Simulation summary

compound & symmetry & system & theory & remark & result & expt. \\
\hline
Nb$_4$Mo$_3$Ni$_2$ & #164 & uniaxial strain ∥ [1$\bar{1}$00]: -0.75% & DFT-r2SCAN & - & density of states N(E) averaged over approximately E$_F$ ± 0.2 eV 1.040 states/eV per atom; elastic strain energy 0.408 meV/atom; applied uniaxial stress (σ > 0 for tension) -1.272 GPa & - \\
IrAg$_2$CuAl$_4$ & #156 & - & SCAN & - & density of states N(E) averaged over approximately E$_F$ ± 0.2 eV 0.212 states/eV per atom & - \\
MgScAl$_6$ & #123 & - & DFT-r2SCAN & - & density of states N(E) averaged over approximately E$_F$ ± 0.2 eV 0.360 states/eV per atom; G$_H$ 57.77 GPa; VRH-averaged elastic modulus E 141.2 GPa; elastic tensor component C$_{11}$ 162.6 GPa; elastic tensor component C$_{12}$ 43.16 GPa; elastic tensor component C$_{13}$ 48.35 GPa & - \\
MoAs$_2$ & #12 & +2.4% (001) biaxial strain & DFT-HSE06 & - & density of states N(E) averaged over approximately E$_F$ ± 0.2 eV 0.280 states/eV per atom & - \\
La$_4$As$_2$SbBi & #10 & uniaxial strain ∥ [100]: +2.4% & DFT-PBEsol & - & density of states N(E) averaged over approximately E$_F$ ± 0.2 eV 0.157 states/eV per atom; elastic strain energy 3.689 meV/atom; applied uniaxial stress (σ > 0 for tension) 1.630 GPa & - \\
VCu$_3$ & #59 & - & DFT-PBEsol & - & density of states N(E) averaged over approximately E$_F$ ± 0.2 eV 0.544 states/eV per atom; total energy with respect to the P4/mmm structure 82.06 meV/atom & - \\
CoAg & R-3m & +1.6% biaxial strain in the (0001) plane, other dimensions held & DFT-r2SCAN & - & density of states N(E) averaged over approximately E$_F$ ± 0.2 eV 0.555 states/eV per atom; ⟨v$_F$⟩ 5.194 10⁵ m/s; spin polarisation in the vicinity of the Fermi level -54.19 %; max. atomic spin moment m$_s$ 2.074 μ_B; M$_{orb}$ for the most magnetic atomic species 0.110 μ_B; elastic strain energy 8.527 meV/atom & - \\
SrIr$_3$Ga$_2$ & #191 & - & DFT (LDA) & doubtful & density of states N(E) averaged over approximately E$_F$ ± 0.2 eV 0.530 states/eV per atom & - \\
CoPtPd2Si5 & P3m1 & -3% uniaxial strain along [0001] & DFT-r2SCAN & - & density of states N(E) averaged over approximately E$_F$ ± 0.2 eV 0.387 states/eV per atom; elastic strain energy 5.072 meV/atom; applied uniaxial stress (σ > 0 for tension) -3.127 GPa & - \\
ZrHfSi & #139 & in the unit cell of ZrTiSi & DFT-HSE06 & - & density of states N(E) averaged over approximately E$_F$ ± 0.2 eV 0.429 states/eV per atom & - \\
Fe$_3$GeO$_4$ & #121 & - & DFT-HSE06 & not the ground state & density of states N(E) averaged over approximately E$_F$ ± 0.2 eV 0.158 states/eV per atom; spin polarisation in the vicinity of the Fermi level -100 %; max. atomic spin moment m$_s$ 3.772 μ_B & - \\
CaIrSn$_2$ & #63 & sheared by +1.5% between the [010] and [001] axes & DFT-PBEsol & - & density of states N(E) averaged over approximately E$_F$ ± 0.2 eV 0.370 states/eV per atom; elastic strain energy 0.689 meV/atom; shear stress 0.669 GPa & - \\
UGeSe & #139 & uniaxial strain ∥ [001]: +1.5% & PBEsol+SOC & doubtful & density of states N(E) averaged over approximately E$_F$ ± 0.2 eV 1.463 states/eV per atom; max. atomic spin moment m$_s$ 1.308 μ_B; max. abs. orbital moment on a single atom 1.822 μ_B & unstrained UGeSe (UGeTe type, I4/mmm): ordered moment = 0.3 μB (for U) \\
UPd5Al2 & I4/mmm & +2.25% biaxial strain in the (110) plane, other dimensions held & DFT-r2SCAN & - & density of states N(E) averaged over approximately E$_F$ ± 0.2 eV 0.700 states/eV per atom; spin polarisation in the vicinity of the Fermi level 68.95 %; max. atomic spin moment m$_s$ 2.382 μ_B & - \\
Mo2Al3 & I4/mmm & - & rSCAN & - & density of states N(E) averaged over approximately E$_F$ ± 0.2 eV 0.469 states/eV per atom & - \\
TiRh & P4/mmm & - & r2SCAN+rVV10 & - & density of states N(E) averaged over approximately E$_F$ ± 0.2 eV 1.148 states/eV per atom; ⟨v$_F$⟩ 3.731 10⁵ m/s & - \\
MgLaIrGe$_2$ & #119 & +3.6% [001] uniaxial strain, lateral dimensions fixed & HSEsol & - & density of states N(E) averaged over approximately E$_F$ ± 0.2 eV 0.318 states/eV per atom; elastic strain energy 15.00 meV/atom; applied uniaxial stress (σ > 0 for tension) 6.662 GPa & - \\
Mo$_2$Cr$_2$C$_3$ & #12 & uniaxial strain ∥ [010]: +1.5% & DFT (LDA) & - & density of states N(E) averaged over approximately E$_F$ ± 0.2 eV 0.710 states/eV per atom & - \\
Ti$_6$CoZn & #139 & - & DFT-HSE06 & - & density of states N(E) averaged over approximately E$_F$ ± 0.2 eV 0.562 states/eV per atom; spin polarisation in the vicinity of the Fermi level 5.65 %; max. atomic spin moment m$_s$ 1.804 μ_B & - \\
TaNb$_2$Cr$_2$N$_5$ & #44 & - & DFT-PBEsol & - & density of states N(E) averaged over approximately E$_F$ ± 0.2 eV 0.491 states/eV per atom; spin polarisation in the vicinity of the Fermi level 13.58 %; max. atomic spin moment m$_s$ 2.193 μ_B & - \\
Al$_4$NP$_2$Sb & #156 & in the unit cell of Ga$_4$NP$_2$Sb & mBEEF & - & density of states N(E) averaged over approximately E$_F$ ± 0.2 eV 0.072 states/eV per atom & - \\
Y$_2$Au$_2$In & #127 & - & WC & - & density of states N(E) averaged over approximately E$_F$ ± 0.2 eV 0.684 states/eV per atom & - \\
Zr$_4$NbCN$_4$ & #160 & +1.2% (0001) biaxial strain & DFT-PBEsol & doubtful: the k-mesh, or the interpolation on it, may be too coarse & density of states N(E) averaged over approximately E$_F$ ± 0.2 eV 0.322 states/eV per atom & - \\
hexagonal VB$_2$ & - & -2.4% (0001) biaxial strain & DFT-r2SCAN & - & density of states N(E) averaged over approximately E$_F$ ± 0.2 eV 0.389 states/eV per atom; ⟨v$_F$⟩ 5.091 10⁵ m/s; elastic strain energy 23.11 meV/atom; average in-plane normal stress (+ tensile, − compressive) -20.47 GPa & - \\
ReTe$_2$ & #187 & - & rev-vdW-DF2 & - & density of states N(E) averaged over approximately E$_F$ ± 0.2 eV 0.896 states/eV per atom & - \\
Hg$_5$S$_2$SeTe$_2$ & #12 & in the unit cell of Sn$_5$S$_2$SeTe$_2$ & DFT-PBEsol & - & density of states N(E) averaged over approximately E$_F$ ± 0.2 eV 0.411 states/eV per atom & - \\
NbW$_8$ & #139 & +3% (001) biaxial strain & DFT-PBEsol & - & density of states N(E) averaged over approximately E$_F$ ± 0.2 eV 0.425 states/eV per atom; elastic strain energy 46.95 meV/atom; average in-plane normal stress (+ tensile, − compressive) 15.32 GPa & - \\
RuPt$_3$ & #221 & - & LDA (VWN) & - & density of states N(E) averaged over approximately E$_F$ ± 0.2 eV 1.527 states/eV per atom; ⟨v$_F$⟩ 3.333 10⁵ m/s & - \\
Y$_3$ZrRh$_4$ & #123 & -1% (001) biaxial strain & DFT-PBEsol & doubtful: the k-mesh, or the interpolation on it, may be too coarse & density of states N(E) averaged over approximately E$_F$ ± 0.2 eV 0.490 states/eV per atom & - \\
fcc Cu & - & +3% [001] uniaxial strain, lateral dimensions fixed & DFT-PBEsol & - & density of states N(E) averaged over approximately E$_F$ ± 0.2 eV 0.304 states/eV per atom; ⟨v$_F$⟩ 10.83 10⁵ m/s; elastic strain energy 6.162 meV/atom; applied uniaxial stress (σ > 0 for tension) 5.729 GPa & - \\
VPd$_3$ & #221 & - & AM05 & - & density of states N(E) averaged over approximately E$_F$ ± 0.2 eV 1.156 states/eV per atom; spin polarisation in the vicinity of the Fermi level 89.22 %; max. atomic spin moment m$_s$ 1.282 μ_B & - \\
Mg$_7$Cd & #187 & - & DFT-HSE06 & doubtful & density of states N(E) averaged over approximately E$_F$ ± 0.2 eV 0.304 states/eV per atom & - \\